First-principles data

formula & space group & case & method & remark & result \\
\hline
Co$_6$PdNi(11$\bar{2}$0) surface & P3m1, No. 156 & 3.8 Å thick film & HSEsol & doubtful: the run may have ended in a false, metastable or unconverged electronic or spin state & N(E) within ~0.2 eV of E$_F$ 0.168 states/eV per atom; spin polarization around the Fermi energy 32.76 %; largest single-site spin moment (m$_{max}$) 2.344 μB \\
ordered Ge$_{2.5}$Si$_{1.5}$C & Imm2, No. 44 & - & r2SCAN+SOC & - & N(E) within ~0.2 eV of E$_F$ 0.077 states/eV per atom \\
HfIn$_2$ & - & film with its surfaces parallel to the (001) planes, thickness: approx. 13 Å & HSE & - & N(E) within ~0.2 eV of E$_F$ 0.320 states/eV per atom \\
PdAg$_4$Zn$_5$(101) surface & P4/mmm, No. 123 & 12.1 Å thick film & HSE & - & N(E) within ~0.2 eV of E$_F$ 0.235 states/eV per atom \\
TiVGe(001) surface & I4/mmm, No. 139 & 13.8 Å thick film & r²SCAN & - & N(E) within ~0.2 eV of E$_F$ 0.703 states/eV per atom \\
Sc$_4$SbTe$_3$(100) surface & I4/mmm, No. 139 & 5.8 Å thick film & HISS & doubtful & N(E) within ~0.2 eV of E$_F$ 0.538 states/eV per atom \\
La$_3$Zn$_2$Al(110) surface & P4/mmm, No. 123 & 5.2 Å thick film & BEEF-vdW & doubtful & N(E) within ~0.2 eV of E$_F$ 1.106 states/eV per atom \\
TmH$_3$ & P6$_3$/mmc, No. 194 & - & HSE & - & N(E) within ~0.2 eV of E$_F$ 0.015 states/eV per atom; largest single-site spin moment (m$_{max}$) 1.953 μB \\
AgZnTe$_2$ & - & film with its surfaces parallel to the (110) planes, ~9 Å thick, outermost Te replaced by S & GGA-PBEsol & doubtful: the cells may differ in a second way, such as a distortion that only some of them made, so their differences needn't come from the stated change & N(E) within ~0.2 eV of E$_F$ 0.573 states/eV per atom \\
Nb$_2$Co$_2$In(100) surface & P4/mbm, No. 127 & 14.0 Å thick film & GGA-PBEsol & - & N(E) within ~0.2 eV of E$_F$ 0.846 states/eV per atom \\
Zr$_2$MnCu(110) surface & P4/mmm, No. 123 & 4.5 Å thick film & TASK & - & N(E) within ~0.2 eV of E$_F$ 0.727 states/eV per atom; spin polarization around the Fermi energy -27.24 %; largest single-site spin moment (m$_{max}$) 3.569 μB \\
Hf2ZnN & - & (11-20) film, about 10 Å thick (on the ordered crystal's own axes), with Mn for the outermost Zn & GGA-PBEsol & - & N(E) within ~0.2 eV of E$_F$ 0.733 states/eV per atom; spin polarization around the Fermi energy -31.86 %; largest single-site spin moment (m$_{max}$) 3.012 μB \\
Pd$_2$Ni$_6$N & - & film with its surfaces parallel to the (111) planes, ≈8-Å-thick layer with the outermost Ni substituted by V, indices in the ordered crystal's lattice basis & r²SCAN & - & N(E) within ~0.2 eV of E$_F$ 1.132 states/eV per atom \\
SrZrPd$_2$(110) surface & P4/mmm, No. 123 & 9.6 Å thick film & r²SCAN & - & N(E) within ~0.2 eV of E$_F$ 0.689 states/eV per atom \\
Ti$_2$SnPtSe$_8$ & C2/m, No. 12 & ultrathin sheet, 1L nanosheet & rev-vdW-DF2 & - & N(E) within ~0.2 eV of E$_F$ 0.223 states/eV per atom \\
Pd3Cu & Pm-3m & - & SOGGA & - & N(E) within ~0.2 eV of E$_F$ 1.021 states/eV per atom \\
Nb$_2$MoCo(110) surface & Fm$\bar{3}$m, No. 225 & 8.8 Å thick film & optPBE-vdW & - & N(E) within ~0.2 eV of E$_F$ 0.938 states/eV per atom; spin polarization around the Fermi energy 9.59 %; largest single-site spin moment (m$_{max}$) 0.946 μB \\
In3Al2P5 & C2/m & - & r2SCAN+SOC & - & N(E) within ~0.2 eV of E$_F$ 0.414 states/eV per atom \\
TiCuGeSi & P4/nmm, No. 129 & - & r2SCAN+rVV10 & - & N(E) within ~0.2 eV of E$_F$ 0.490 states/eV per atom \\
WIrRh & - & film with its surfaces parallel to the (010) planes, ≈9-Å-thick layer with the outermost Ir substituted by Ru, indices in the ordered crystal's lattice basis & GGA-PBEsol & - & N(E) within ~0.2 eV of E$_F$ 1.173 states/eV per atom \\
LaPdIn$_2$ & - & film with its surfaces parallel to the (001) planes, ~11 Å thick, outermost In replaced by Cd & HSE & doubtful & N(E) within ~0.2 eV of E$_F$ 0.557 states/eV per atom \\
YPt2Cu2 & I4/mmm & (100) surface, 7.5 Å film & HSE12s & - & N(E) within ~0.2 eV of E$_F$ 0.216 states/eV per atom \\
Rb3O4F & I4/mmm & (100) surface, 6.1 Å film & GGA-PBEsol & - & N(E) within ~0.2 eV of E$_F$ 1.671 states/eV per atom \\
Ca$_4$Ga$_2$Al(10$\bar{1}$1) surface & R$\bar{3}$m, No. 166 & 13.1 Å thick film & HSE & - & N(E) within ~0.2 eV of E$_F$ 0.621 states/eV per atom \\
BaPtAuBi$_2$ & - & film with its surfaces parallel to the (100) planes, ≈10-Å-thick layer with the outermost Bi substituted by P, indices in the ordered crystal's lattice basis & r²SCAN & - & N(E) within ~0.2 eV of E$_F$ 0.386 states/eV per atom \\
V$_3$WAl$_2$C$_2$(11$\bar{2}$0) surface & P3m1, No. 156 & 7.3 Å thick film & HSE & - & N(E) within ~0.2 eV of E$_F$ 0.286 states/eV per atom \\
FePt$_5$Zn$_4$(110) surface & P4/mmm, No. 123 & 6.0 Å thick film & r2SCAN+rVV10 & doubtful & N(E) within ~0.2 eV of E$_F$ 0.344 states/eV per atom; spin polarization around the Fermi energy -41.70 % \\
Hf$_3$IrAl$_3$Si$_2$(10$\bar{1}$0) surface & P$\bar{6}$2m, No. 189 & 22.7 Å thick film & optB88-vdW & - & N(E) within ~0.2 eV of E$_F$ 0.577 states/eV per atom \\
La2PTe & R3m & - & HSE & - & N(E) within ~0.2 eV of E$_F$ 0.533 states/eV per atom; average electron speed at the Fermi level 3.803 10⁵ m/s \\
Mg3RuPd2Sn3 & P-62m & (10-10) surface, 6.6 Å film & r2SCAN+SOC & - & N(E) within ~0.2 eV of E$_F$ 0.552 states/eV per atom \\
Ti2V2CN3 & R-3m & - & v2-sregTM & - & N(E) within ~0.2 eV of E$_F$ 0.561 states/eV per atom \\
La$_2$PtAs$_2$(10$\bar{1}$0) surface & P6$_3$/mmc, No. 194 & 11.3 Å thick film & r²SCAN & - & N(E) within ~0.2 eV of E$_F$ 0.254 states/eV per atom \\